AuSn2Sb3 (Cc, no. 9) by hybrid DFT (HSE06) (remark: doubtful: it includes the strain energy of another functional's geometry) -> heat of formation -0.02 eV/atom
Nb2Si2CGe3 (Cmm2, no. 35) by r2SCAN+rVV10 (remark: doubtful: it includes the strain energy of another functional's geometry) -> heat of formation 0.29 eV/atom
α-Hg2MoO4 (C2/c, no. 15) by BEEF-vdW (remark: doubtful: it includes the strain energy of another functional's geometry) -> heat of formation -1.24 eV/atom
SrAu5Zn (I-4m2, no. 119) by MACE-MPA-0 (machine-learned potential) -> heat of formation -0.43 eV/atom
Zr5S8 (R-3m, no. 166) by WC (remark: doubtful: it includes the strain energy of another functional's geometry) -> heat of formation -1.79 eV/atom
CdGa2S2Se2 (P1, no. 1) by hybrid DFT (HSE06) -> heat of formation -0.78 eV/atom
Cd5HgS5Te (P3m1, no. 156) by MS0 -> heat of formation -0.52 eV/atom
TiPtO4 (Cmmm, no. 65) by HSE06+D3(BJ) (remark: doubtful: it includes the strain energy of another functional's geometry) -> heat of formation -1.84 eV/atom